DFT results

Q: What does HSE06 give for In₃AsSe₂S(010) in Pmn2₁, no. 31 (top layer InAs, then InS, from the bulk band edges)?
A: The ionization potential is 5.11 eV.

Q: What does r2SCAN give for Ag₃N₅O₆(100) in Cmc2₁, no. 36 (top layer O, then NO, from the bulk band edges)?
A: The ionization potential is 7.39 eV.